Simulation summary

Y5IrZn4 (#123); SevenNet-l3i5 (machine-learned potential); volume: 22.4 Å³/atom
K2TlCl3 (Immm), neutral Tl-on-K antisite, 30-atom cell, from the pure elements; MACE-MPA-0 (machine-learned potential); formation energy: 1.86 eV
ScHfPt4In2 (#187), substitutional titanium on the hafnium site, 1 out of 4; DFT (PBEsol); substitution energy: 0.92 eV
Cd4Hg2S5Te (#21); LAK; theoretical widest gap near the Fermi level: 0.998 eV; theoretical gap between filled and empty levels: 0.998 eV
Y3InIr4O14 (#166); DFT (r2SCAN); shear modulus (Hill average): 93.68 GPa; Young's modulus (Hill average): 245.8 GPa; highest zone-centre vibration of the computed cell: 725.2 cm⁻¹; energy of mixing from Y2Ir2O7 and In2Ir2O7 in the Fd-3m structure: -4.863 meV/atom; Poisson's ratio (Hill average): 0.312; longitudinal speed of sound in a polycrystal: 6.234 km/s
Rh3Co4(11-20) (#166), 6.5 Å slab; DFT-LDA; magnetic moment: 1.23 μB/atom
Mg2TiIn3S8 (#166), neutral antisite titanium on the magnesium sublattice, 28-atom cell, μ_i = μ_i(pure element); hybrid DFT (HSE06) (remark: doubtful: it includes the strain energy of another functional's geometry); formation energy: 0.69 eV
Hf6NO(11-20) (#148), 11.0 Å slab; HISS; work function: 3.34 eV